GGA-PBEsol predicts that the zirconium platinum germanide ZrPtGe in #186 has a bulk modulus B0 of 156 GPa. SOGGA11 gives a Co atom occupying a Cu lattice site in intermetallic CuAl7 in #123 (1 in 4) a DOS within ~0.4 eV of EF of 0.376 states/eV per atom. GGA-PBEsol gives Ru6Pt4CuNiAl4 in I4/mmm a DOS within ~0.4 eV of EF of 0.887 states/eV per atom and a mixing energy relative to Ru3Pt2NiAl2 and Ru3Pt2CuAl2 in the P4/mmm structure of -0.342 meV/atom. HSE06+D3(BJ) predicts that a 2D form of titanium chloride TiCl2 in #160 (3 layers) has a calculated Eg^dir of 1.500 eV and a mh* (harmonic average over directions) of 0.454 m_e. HSE06 hybrid DFT gives a neutral W monovacancy in intermetallic Ti5WRu4 in #123 (40-atom cell) a DOS within ~0.4 eV of EF of 0.329 states/eV per atom. BEEF-vdW predicts that intermetallic Co2Pt2Ni3 in #12 (remark: doubtful: it includes the strain energy of another functional's geometry) has a formation energy per atom of -0.04 eV atom⁻¹. GGA-PBEsol gives the (10-10) Pb3CdS2Se2 surface in #166 (3.6 Å film) a work function of 4.33 eV. HSE06 hybrid DFT gives intermetallic Rh5Cu2 in #71 (remark: doubtful: it includes the strain energy of another functional's geometry) a formation energy per atom of 0.06 eV atom⁻¹. r2SCAN meta-GGA gives a Sr atom occupying a Ba lattice site in barium yttrium silver telluride BaYAgTe3 in #63 (1 in 6) a substitution energy of 0.48 eV. PET-OMAD-S (machine-learned potential) predicts that intermetallic ZrAuIn in #186 has a lowest optical-branch frequency at the BZ center (negative for an imaginary mode) of 68.19 cm⁻¹. GGA-PBEsol predicts that a S atom occupying a F lattice site in Cs3TeO3F3 in #146 (1 in 9) has a calculated HOMO-LUMO gap of 0.591 eV. BLYP predicts that the (100) KCaBrI2 surface in #11 (17.5 Å film) has an ionisation energy of 6.10 eV.